Computed values

Compound & Space group & Case & Method & Lowest q = 0 optical phonon frequency ν_opt (minus sign if imaginary) [cm⁻¹] \\
\hline
zinc-blende GaAs & F-43m & +1% biaxial strain in the (110) plane & GFN1-xTB (tight binding) & 204.5 \\
Ca2MgZnN2I2 & Cmm2 & - & PET-OMat-S (machine-learned potential) & 51.79 \\